First-principles data

When Te diffusion along the Σ5 (310)[001] symmetric tilt grain boundary in fcc Ag is calculated with r2SCAN (remark: this method missed its lab check), the migration barrier of the pair of substitutional Te and a vacancy on Ag sites (along [001]) is 0.76 eV, the migration barrier of the pair of substitutional Te and a vacancy on Ag sites (along [1-30]) is 0.87 eV, the migration barrier of the Te interstitial or interstitialcy (along [001]) is 0.57 eV and the migration barrier of the Te interstitial or interstitialcy (along [1-30]) is 0.69 eV.